Calculated properties

* Nb5Si2 (P4/mbm): r²SCAN density 7.39 g/cm³, energy above competing phases 57 meV/atom, cohesive energy 6.43 eV/atom, states at Fermi level 0.56 per eV per atom
* hexagonal Li1 Na1 S1 (P-62m, hexagonal): HSE06 theoretical band gap 4.21 eV